Task: estimate the DFT-r2SCAN result for LuRhPo (space group F-43m).
Answer: nearest neighbours (Lu–Rh) 2.84 Å and nearest neighbours (Rh–Po) 2.84 Å

Q: What does DFT-r2SCAN give for Fe3PdPt2 (space group No. 74) (remark: metallic, and in good metals electrons carry most of the heat)?
A: The bulk over shear modulus is 2.49, the longitudinal sound speed is 4.86 km/s, the transverse sound speed is 2.48 km/s, the mean sound speed is 2.78 km/s, the Debye temperature is 345 K and the minimum lattice thermal conductivity is 0.95 W/(m K).

Task: estimate the DFT-r2SCAN result for YTaNi2Sn2 (space group No. 31).
Answer: energy of formation -0.5 eV per atom

Q: What does DFT-r2SCAN give for Co4Ni7Ir (space group No. 2)?
A: The states at the Fermi level per eV per atom of its element (Co 3d) is 0.78, the states at the Fermi level per eV per atom of its element (Ni 3d) is 0.77 and the states at the Fermi level per eV per atom of its element (Ir 5d) is 0.79.

Q: What does DFT-r2SCAN give for La5Pd2Ge2 (space group No. 64)?
A: The mean Bader basin volume (La) is 24.6 Å³, the mean Bader basin volume (Pd) is 33.1 Å³ and the mean Bader basin volume (Ge) is 30.6 Å³.

Q: What does r2SCAN+U give for CuFe2V3O12 (space group No. 2)?
A: The hole mass (at 9° from b) is 26 m_e.

Q: What does DFT-r2SCAN give for EuMnOsP2 (space group No. 119)?
A: The plasma frequency is 2.67 eV, the rms Fermi velocity is 2.99 ×10⁵ m/s, the resistivity times mean free path is 22.7 ×10⁻¹⁶ Ω m², the lowest plasma frequency is 1.83 eV, the highest plasma frequency is 3.00 eV and the resistivity times mean free path along best axis is 18.6 ×10⁻¹⁶ Ω m².

Task: estimate the DFT-r2SCAN result for BaCuAlP2 (space group Cmme).
Answer: band centre from the valence band top (filled shells, P 3p) -2.64 eV

Task: estimate the DFT-r2SCAN result for HfCuAg (space group No. 129).
Answer: reflectance (450 nm) 48 %, reflectance (550 nm) 53 %, reflectance (633 nm) 52 % and reflectance (650 nm) 52 %

Q: What does DFT-HSE06 give for C14H17ClN2OS2 (space group No. 2)?
A: The calculated least direct gap is 4.06 eV and the calculated band gap with spin-orbit coupling is 4.01 eV.

Task: estimate the DFT-r2SCAN result for BaSbTeO6 (space group No. 149).
Answer: electrons per atom (filled shells, Ba 5p) 5.9, band centre from the Fermi level (filled shells, Ba 5p) -12.74 eV, electrons per atom (filled shells, Sb 5s) 0.7, band centre from the Fermi level (filled shells, Sb 5s) -10.13 eV, electrons per atom (filled shells, Sb 5p) 1.0 and band centre from the Fermi level (filled shells, Sb 5p) -6.85 eV

Task: estimate the DFT-r2SCAN result for Ta3As (space group No. 15).
Answer: states at the Fermi level 0.51 per eV per atom